DFT results

According to DFT (r2SCAN), intermetallic PdNi$_{2}$Cd (P4/mmm) has a cell volume per atom of 13.9 Å3/atom. At the DFT (r2SCAN) level, Nb2Ru3IrCo2 (Pmm2) shows a formation energy per atom of -0.20 eV atom⁻¹.